Li4AgBiS4 (R-3m)
functional: r²SCAN+rVV10
formation energy from the elements: -1.0 eV per atom